Formula  Space group  Case  Theory  Remark  Result
amorphous ternary oxide containing gallium and zinc in a mole ratio of 1 to 1  -  metal with a share of the trapped electrons at interstitial H (charge -1; with two electrons trapped on metals)  r²SCAN ΔSCF  not checked against measurements; a learned potential made the glass; without the cell's charged background, about 0.2 eV higher per unit of positive charge; some sites may ionize in a larger cell; most sites include a lasting rearrangement of the glass  core-level Zn 2p binding-energy shift (relative to its element's mean in the defect-free film, mean over the 5 sites where it's bonded to 2 O) 0.29 eV; core-level Zn 2p binding-energy shift (relative to its element's mean in the defect-free film, mean over the 22 sites where it's bonded to 3 O) -0.18 eV
a-In–Ga–Zn–O with cation ratio In:Ga:Zn = 1:1:2  -  Zn atom (with a share of the trapped electrons; neighbours O at 1.96, 2.03 and 2.06 Å; nearest metal Zn at 2.50 Å; 1.63 Å from the defect) at an O vacancy (charge 0; the missing O was bonded to 1 In and 2 Zn; nearest metals Zn at 1.6 Å, Zn at 1.6 Å, In at 2.1 Å, Zn at 2.8 Å and In at 3.0 Å)  r²SCAN ΔSCF  not checked against measurements; a learned potential made the glass  core-level Zn 2p binding-energy shift (relative to its element's mean in the defect-free film) -0.18 eV
amorphous ternary oxide containing gallium and zinc in a mole ratio of 1 to 2  -  metal with a share of the trapped electrons at an O vacancy holding one H (charge -1; with two electrons trapped on metals)  r²SCAN ΔSCF  not checked against measurements; a learned potential made the glass; without the cell's charged background, about 0.2 eV higher per unit of positive charge; some sites may ionize in a larger cell; some sites include a lasting rearrangement of the glass; most sites are probably less stable than at charge +1  core-level Zn 2p binding-energy shift (relative to its element's mean in the defect-free film, mean over the 3 sites where it's bonded to 2 O) 0.17 eV; core-level Zn 2p binding-energy shift (relative to its element's mean in the defect-free film, mean over the 21 sites where it's bonded to 3 O) -0.14 eV
amorphous In-Zn oxide (In:Zn = 2:1)  -  Zn atom (neighbours O at 1.97, 1.99, 2.05, 2.09 and 2.43 Å; nearest metal In at 2.91 Å; 3.1 Å from the defect) at an O vacancy (charge +2; the missing O was bonded to 2 In and 1 Zn; nearest metals Zn at 1.5 Å, In at 2.1 Å, Zn at 2.7 Å, In at 2.9 Å and Zn at 3.1 Å)  LAK ΔSCF on r²SCAN geometries  not checked against measurements; a learned potential made the glass; without the cell's charged background, about 0.2 eV higher per unit of positive charge  core-level Zn 2p binding-energy shift (relative to its element's mean in the defect-free film) -0.14 eV
amorphous ternary oxide containing indium and zinc in a mole ratio of 1 to 5  -  Zn atom (neighbours O at 1.89, 1.91 and 1.94 Å; nearest metal Zn at 2.71 Å; 1.85 Å from the defect) at an O vacancy (charge +2; the missing O was bonded to 4 Zn; nearest metals Zn at 1.9 Å, Zn at 1.9 Å, Zn at 2.1 Å, Zn at 2.3 Å and Zn at 3.4 Å)  r²SCAN ΔSCF  not checked against measurements; a learned potential made the glass; includes a lasting rearrangement of the glass; without the cell's charged background, about 0.2 eV higher per unit of positive charge  core-level Zn 2p binding-energy shift (relative to its element's mean in the defect-free film) 0.80 eV
amorphous In-Zn oxide (In:Zn = 1:3)  -  Zn atom (neighbours O at 1.94, 2.00 and 2.04 Å; H at 1.58 Å; nearest metal Zn at 2.95 Å; 1.58 Å from the defect) at interstitial H (charge -1; as H on metal; nearest metals Zn at 1.6 Å, In at 1.9 Å, Zn at 2.4 Å, Zn at 3.1 Å and Zn at 3.4 Å)  HSE06 ΔSCF on r²SCAN geometries  not checked against measurements; a learned potential made the glass; usually not the lowest form at this charge; without the cell's charged background, about 0.2 eV higher per unit of positive charge  core-level Zn 2p binding-energy shift (relative to its element's mean in the defect-free film) 0.09 eV
β-Ga2O3  C2/m  C on O's site next to Zn on Ga's site, charge +3, on the O site with 3 Ga at 1.84 to 1.94 Å and the Ga site with 4 O at 1.84 to 1.87 Å, atom: Zn with 3 O at 1.89 to 2.33 Å and 2 Ga at 2.44 to 2.58 Å, part of the defect  r²SCAN ΔSCF  such values missed their lab check, which had only other elements  core-level Zn 2p binding-energy shift (relative to Zn on Ga's site at charge -1) 2.68 eV; initial-state part of the Zn 2p shift (relative to Zn on Ga's site at charge -1) 3.66 eV; final-state (screening) part of the Zn 2p shift (relative to Zn on Ga's site at charge -1) -0.98 eV
a-HfO2 on a-In3GaZn2O8  -  Zn atom (bonded to 5 O at 2.02 to 2.29 Å; 2.4 Å from the defect's centre; 0.6 Å into the amorphous In3GaZn2O8 from the interface) at an O vacancy with added H (charge +3; 1.1 Å into the amorphous In3GaZn2O8 from the interface) in a stack  PBEsol ΔSCF on HSE06 geometries  atoms' shifts narrowly missed their lab check; one small model of the interface; includes a wider rearrangement of the stack; atoms move off their sites; the passivant doesn't stay bonded at the defect  core-level Zn 2p binding-energy shift (relative to the same atom without the defect) 0.61 eV; initial-state part of the Zn 2p shift (relative to the same atom without the defect) 0.37 eV; final-state (screening) part of the Zn 2p shift (relative to the same atom without the defect) 0.24 eV
a-In–Ga–Zn–O with cation ratio In:Ga:Zn = 1:1:4  -  Zn atom (neighbours O at 1.91, 1.98, 2.07, 2.07 and 2.19 Å; nearest metal Zn at 2.83 Å), quenched sample no. 6, free of defects  HSE06 ΔSCF on r²SCAN geometries  not checked against measurements; a learned potential made the glass  core-level Zn 2p binding-energy shift (relative to its element's mean in the defect-free film) -0.58 eV
amorphous In-Ga-Zn oxide (In:Ga:Zn = 2:1:3)  -  Zn atom (neighbours O at 1.90, 1.93, 1.98 and 2.43 Å; nearest metal Zn at 2.82 Å; 3.81 Å from the defect) at an O vacancy (charge +2; the missing O was bonded to 2 Ga and 1 Zn; nearest metals Ga at 1.4 Å, Zn at 2.2 Å, Ga at 2.5 Å, Zn at 2.7 Å and Zn at 2.8 Å)  LAK ΔSCF on r²SCAN geometries  not checked against measurements; a learned potential made the glass; includes a lasting rearrangement of the glass; without the cell's charged background, about 0.2 eV higher per unit of positive charge  core-level Zn 2p binding-energy shift (relative to its element's mean in the defect-free film) 0.52 eV
zinc blende ZnS  F-43m  tin on the zinc site, charge +2, atom: Zn with 4 S at 2.30 to 2.44 Å, 3.9 Å from the defect  PBEsol ΔSCF on r²SCAN geometries  such values missed their lab check, which had only other elements  core-level Zn 2p binding-energy shift (relative to the perfect crystal) 0.81 eV
amorphous Al2O3 on amorphous InGaZn4O7  -  Zn atom (bonded to 4 O at 1.89 to 2.21 Å; 2.1 Å from the defect's centre; 0.3 Å into the amorphous InGaZn4O7 from the interface) at an O vacancy (charge +2; 0.1 Å into the amorphous Al2O3 from the interface) in a stack  HSE06 ΔSCF  atoms' shifts narrowly missed their lab check; one small model of the interface; includes a wider rearrangement of the stack  core-level Zn 2p binding-energy shift (relative to the mean line inside the amorphous InGaZn4O7 without the defect) 1.60 eV
a-In–Ga–Zn–O with cation ratio In:Ga:Zn = 3:1:1  -  Zn atom (neighbours O at 1.96, 2.01 and 2.03 Å; H at 1.68 Å; nearest metal In at 3.09 Å; 1.68 Å from the defect) at an O vacancy holding one H (charge -1; as H on metal; the missing O was bonded to 2 In and 2 Zn; nearest metals Zn at 1.9 Å, In at 2.2 Å, In at 2.3 Å, Zn at 2.3 Å and Zn at 3.0 Å)  HSE06 ΔSCF on r²SCAN geometries  not checked against measurements; a learned potential made the glass; it may ionize in a larger cell; metals trap two of the electrons, and in HSE06 such forms are almost never as stable as charge +1; without the cell's charged background, about 0.2 eV higher per unit of positive charge  core-level Zn 2p binding-energy shift (relative to its element's mean in the defect-free film) -0.08 eV
a-In–Ga–Zn–O with cation ratio In:Ga:Zn = 1:3:6  -  Zn atom (with a share of the trapped electrons; neighbours O at 1.92, 2.01 and 2.16 Å; nearest metal Zn at 2.43 Å; 1.52 Å from the defect) at an O vacancy (charge 0; the missing O was bonded to 1 Ga and 3 Zn; nearest metals Zn at 1.5 Å, Ga at 2.2 Å, Zn at 2.4 Å, Zn at 2.6 Å and Ga at 3.1 Å)  LAK ΔSCF on r²SCAN geometries  not checked against measurements; a learned potential made the glass; it may ionize in a larger cell  core-level Zn 2p binding-energy shift (relative to its element's mean in the defect-free film) -0.59 eV
a-In–Ga–Zn–O with cation ratio In:Ga:Zn = 4:2:3  -  Zn atom (neighbours O at 1.93, 2.03, 2.31 and 2.31 Å; H at 1.61 Å; nearest metal In at 3.16 Å; 1.61 Å from the defect) at an O vacancy with one H 3.5 Å away (charge -1; as H on metal; the missing O was bonded to 3 In and 1 Zn; the metals nearest to the vacant site are In at 1.9 Å, In at 2.2 Å, In at 2.2 Å, In at 2.4 Å and Zn at 2.9 Å)  r²SCAN ΔSCF  not checked against measurements; a learned potential made the glass; it may ionize in a larger cell; metals trap two of the electrons, and in HSE06 such forms are almost never as stable as charge +1; without the cell's charged background, about 0.2 eV higher per unit of positive charge  core-level Zn 2p binding-energy shift (relative to its element's mean in the defect-free film) -0.34 eV
a-In–Ga–Zn–O with cation ratio In:Ga:Zn = 2:1:2  -  Zn atom (neighbours O at 1.93, 1.96 and 2.05 Å; H at 1.64 Å; nearest metal In at 2.91 Å; 1.64 Å from the defect) at an O vacancy holding two H (charge 0; as two H on metals; the missing O was bonded to 3 In and 1 Zn; nearest metals In at 2.0 Å, Zn at 2.1 Å, In at 2.2 Å, In at 2.3 Å and Zn at 3.6 Å)  LAK ΔSCF on r²SCAN geometries  not checked against measurements; a learned potential made the glass  core-level Zn 2p binding-energy shift (relative to its element's mean in the defect-free film) 0.28 eV
amorphous In-Ga-Zn oxide (In:Ga:Zn = 5:1:3)  -  Zn atom (neighbours O at 1.90, 1.97, 1.98 and 2.00 Å; nearest metal Zn at 2.68 Å), defect-free, quenched sample 6  r²SCAN ΔSCF  not checked against measurements; a learned potential made the glass  core-level Zn 2p binding-energy shift (relative to its element's mean in the defect-free film) -0.02 eV
amorphous-phase InGaZnO4  -  nearest metal to an H on metal at an O vacancy holding one H (charge -1; with two electrons trapped on metals)  HSE06 ΔSCF on r²SCAN geometries  not checked against measurements; a learned potential made the glass; without the cell's charged background, about 0.2 eV higher per unit of positive charge; some sites may ionize in a larger cell; some sites include a lasting rearrangement of the glass; most sites are probably less stable than at charge +1  core-level Zn 2p binding-energy shift (relative to its element's mean in the defect-free film, mean over 24 sites where that is Zn) 0.01 eV; core-level Zn 2p binding-energy shift (relative to its element's mean in the defect-free film, lowest of 24 sites where that is Zn) -0.55 eV; core-level Zn 2p binding-energy shift (relative to its element's mean in the defect-free film, highest of 24 sites where that is Zn) 0.53 eV; core-level Zn 2p binding-energy shift (relative to its element's mean in the defect-free film, mean over the 16 sites where it's bonded to 3 O and 1 H) 0.09 eV; core-level Zn 2p binding-energy shift (relative to its element's mean in the defect-free film, mean over the 7 sites where it's bonded to 4 O and 1 H) -0.15 eV
amorphous Al2O3 on amorphous InGa3Zn2O8  -  Zn atom (bonded to 4 O at 1.89 to 2.10 Å; 1.3 Å from the defect's centre; 2.1 Å into the amorphous InGa3Zn2O8 from the interface) at a Ga vacancy with added H (charge -2; 1.6 Å into the amorphous InGa3Zn2O8 from the interface) in a stack  PBEsol ΔSCF on HSE06 geometries  atoms' shifts narrowly missed their lab check; one small model of the interface; includes a wider rearrangement of the stack; atoms move off their sites  core-level Zn 2p binding-energy shift (relative to the same atom without the defect) -1.28 eV; initial-state part of the Zn 2p shift (relative to the same atom without the defect) -1.36 eV; final-state (screening) part of the Zn 2p shift (relative to the same atom without the defect) 0.08 eV
amorphous ternary oxide containing gallium and zinc in a mole ratio of 1 to 5  -  Zn atom (neighbours O at 1.79, 1.82 and 2.11 Å; nearest metal Zn at 3.02 Å; 2.32 Å from the defect) at an O vacancy (charge +2; the missing O was bonded to 5 Zn; nearest metals Zn at 2.3 Å, Zn at 2.3 Å, Zn at 2.4 Å, Zn at 2.6 Å and Zn at 2.7 Å)  LAK ΔSCF on r²SCAN geometries  not checked against measurements; a learned potential made the glass; includes a lasting rearrangement of the glass; without the cell's charged background, about 0.2 eV higher per unit of positive charge  core-level Zn 2p binding-energy shift (relative to its element's mean in the defect-free film) 0.92 eV
amorphous ternary oxide containing indium and zinc in a mole ratio of 1 to 2  -  Zn atom (neighbours O at 1.95, 1.97, 2.01 and 2.03 Å; nearest metal Zn at 3.06 Å), quenched sample no. 6, free of defects  r²SCAN ΔSCF  not checked against measurements; a learned potential made the glass  core-level Zn 2p binding-energy shift (relative to its element's mean in the defect-free film) -0.01 eV